DFT results

We ran r²SCAN+rVV10 on PbGe$_{3}$Si$_{6}$ (Imm2) (remark: doubtful: it includes the strain energy of another functional's geometry) and found that its E$_{form}$ is 0.12 eV/atom. We ran vdW-DF3-opt2 on GaAlPN (P3m1) and found that its E$_{form}$ is -0.44 eV/atom. We ran AM05 on W$_{6}$IrAl (Pm$\bar{3}$) and found that its E$_{form}$ is -0.07 eV/atom. When Mg$_{2}$HgZnS$_{4}$ (P$\bar{4}$m2) is calculated with PBEsol, the E$_{form}$ is -0.95 eV/atom. When Ta$_{4}$TiN$_{5}$ (P$\bar{6}$m2) is calculated with OFR2, the E$_{form}$ is -1.45 eV/atom. We ran HSE06 on Sc$_{8}$Zr$_{2}$ZnIn (I4/mmm) and found that its E$_{form}$ is -0.12 eV/atom. We ran r²SCAN+rVV10 on SrMg$_{2}$BiSb (Cmcm) (remark: doubtful: it includes the strain energy of another functional's geometry) and found that its E$_{form}$ is -0.73 eV/atom. When CuPbGeAs$_{3}$ (P1) is calculated with MACE-MPA-0 (machine-learned potential), the E$_{form}$ is 0.04 eV/atom.